beta-Si₃N₄ (0001) (clean surface), C atom (in C4H9Si; bonded to 3 H and Si) of reacted SiMe4 (split into C4H9Si (on Si) and 3 × H (on N)), θ = 0.67 nm⁻² by r²SCAN on r²SCAN+rVV10 geometries (remark: the surface is metastable, as it has a lower form; other products may be lower) -> initial-state Bader charge of C (no core hole) -0.65 e, q_Bader(C) with the core hole (hole charge included) -1.39 e, Bader electron gain ΔN of the adsorbate in response to core ionization (overestimates the transferred charge) 0.21
Si₂Ti [Cmcm, #63], N at an interstitial site, most stable position, N coordination: 3 Si + 2 Ti by DFT-r2SCAN -> N LVM energy (lowest of 3 modes, fixed host) 56 meV, second-lowest of the three local vibrational mode energies of N (host atoms fixed) 79 meV, highest vibrational mode energy ħω of N (host atoms fixed) 86 meV
amorphous In-Zn oxide (In:Zn = 1:5), Zn atom (bonded to 4 O; 2.32 Å from the defect) at an O vacancy holding two H (charge +2; as one H on metal and a hydroxyl; the missing O was bonded to 4 Zn; nearest metals Zn at 1.7 Å, Zn at 2.0 Å, Zn at 2.2 Å, Zn at 2.6 Å and In at 3.1 Å) by LAK on r²SCAN geometries (remark: such values missed their lab check; a learned potential made the glass; includes a lasting rearrangement of the glass) -> nuclear quadrupole coupling constant C_Q of ⁶⁷Zn -14.6 MHz
otherwise H-passivated Si(001)-(2×1) surface, band of the rock of SiH3 bonded to Ge (2 modes per cell) at the reacting site after the step SiH3CH3(g) → SiH3* + CH3* (at the two atoms of one dimer (bare Si and bare Ge)), simulation cell of 2.4 nm² by rev-vdW-DF2 (remark: not checked against measurements; the product may have lower forms) -> IR intensity per cell from the dynamic dipole normal to the surface 0.7 km/mol
silanol-terminated SiO₂ (α-cristobalite, (101) face) with 4.9 single ≡Si–OH sites per nm², N atom (in a molecule with no bond to the surface; bonded to 2 C and Zr; one of 4 alike) of intact adsorbed Zr(NEtMe)4, θ = 0.61 nm⁻² by r²SCAN on r²SCAN+rVV10 geometries (remark: at best metastable, as a reacted form is lower) -> initial-state Bader charge of N (no core hole) -1.32 e, q_Bader(N) with the core hole (hole charge included) -1.22 e, Bader electron gain ΔN of the adsorbate in response to core ionization (overestimates the transferred charge) 0.07, spread of the N 1s initial-state shifts across like atoms (highest minus lowest) 0.36 eV
interstitial O atom close to the interface between SiO₂ and 4H-SiC(112̄0), host a-SiO₂, depth from interface 1: 0.8 Å, bonded neighbors: 2 Si at q = +1, 2 Si at q = -2 by DFT-r2SCAN (remark: one site in one model; shallow levels aren't counted; its rebonding leaves an atom further out short of a bond; the defect moves or rebonds away from this site; its depth differs with its charge) -> stable charge state q at E_F = E_V (4H-SiC) -1 e, stable charge q for a Fermi energy at the 4H-SiC conduction-band edge -2 e
Tb:Hf₀.₅Zr₀.₅O₂ in the antipolar Pbca phase, 12.5 cation% Tb, with compensating V_O on 3.12% of O sites, unstressed, disorder represented by a single Hf₁₄Zr₁₄Tb₄O₆₂ quasirandom cell by r²SCAN+rVV10 (remark: not checked against measurements) -> ΔE vs. Pca2_1 -1.8 meV per formula unit
Re [P6₃/mmc, #194], isolated [21̄1̄0] nanowire with a diameter of 0.45 nm, made, temperature 300 K, axial current flow, 3 atoms in the 1D unit cell by DFT-r2SCAN (remark: not checked against measurements; magnetic here, unlike the bulk, perhaps spuriously; functionals differ widely on its moments; another spin state competes) -> ballistic conductance G_b with E_F shifted by -0.2 eV 3.23 G₀, ballistic conductance G_b with E_F shifted by -0.1 eV 3.01 G₀, ballistic conductance G_b with E_F shifted by +0.1 eV 3.12 G₀, ballistic conductance G_b with E_F shifted by +0.2 eV 3.28 G₀
interstitial Cl in amorphous In-Ga-Zn oxide (In:Ga:Zn = 4:1:1), Fermi level at the conduction band minimum, against ½Cl2 by HSE06 (relaxed in HSE06) (remark: a learned potential made the glass; not checked against measurements) -> formation energy spread (1σ) over sites at charge -1 0.30 eV
Li-doped tetragonal (P42/nmc) Hf₀.₅Zr₀.₅O₂ with Li on 6.25% of cation sites and compensating vacancies on 4.69% of O sites, unstressed, disorder represented by a single Hf₁₅Zr₁₅Li₂O₆₁ quasirandom cell by HSE06 on r²SCAN+rVV10 geometries (remark: not checked against measurements; the polar phase is strongly distorted; the tetragonal cell is distorted, and is tetragonal only on average; nearer to cubic than to tetragonal) -> HOMO energy relative to the polar Pca2_1 phase, anion-aligned -0.02 eV, lowest unoccupied level relative to that of the polar Pca21 phase, aligned at the anions 0.01 eV
interstitial H near the Al₂O₃/InAs(001) interface, the InAs being In-terminated, 2.1 Å into the InAs from interface 2, the lower cation-terminated (001) face of InAs against Al2O3, bonded to 1 As at charge +1, bonded to 1 In at charge -1 by HISS (remark: one site in one model; one charge is only metastable; includes a wider rearrangement of the stack; not converged with the cell's size; the same calculation in HSE06 missed its lab check) -> Fermi level position above the InAs VBM where the stable charge state changes between +1 and -1 0.81 eV
In-Ga-Zn oxide (amorphous, 2:3:1 metal atomic ratio), Ga atom (bonded to 4 O; 3.28 Å from the defect) at an O vacancy holding one H (charge +1; as H on metal; the missing O was bonded to 2 Ga and 1 Zn; nearest metals Ga at 1.7 Å, Zn at 2.2 Å, Ga at 2.2 Å, Zn at 2.8 Å and Ga at 3.2 Å) by DFT-r2SCAN (remark: such values missed their lab check; a learned potential made the glass; includes a lasting rearrangement of the glass) -> ⁷¹Ga quadrupolar coupling constant C_Q 19.9 MHz, EFG asymmetry parameter η 0.79